Calculated properties

At the DFT-r2SCAN level, Zr2YB3 (Cmcm) shows a volumetric mass density of 5.65 g/cc and an energy of cohesion of 6.39 eV/atom.
According to DFT-r2SCAN, Sc2Ag2BaS5 (P4/mmm) has a volumetric mass density of 4.06 g/cc, a signed distance to the hull of all other phases (positive above) of 172 meV per atom and an energy of cohesion of 4.53 eV/atom.